When Ti5Ge4 (P41212) is calculated with r2SCAN, the plasma frequency is 1.92 eV, the root-mean-square Fermi velocity is 1.84 ×10⁵ m/s, the ρ_0λ product is 26.8 ×10⁻¹⁶ Ω m², the minimum plasma energy ħω_p is 1.37 eV, the Drude plasma energy (maximum over directions) is 2.15 eV and the figure of merit ρλ along the optimal transport axis is 22.3 ×10⁻¹⁶ Ω m².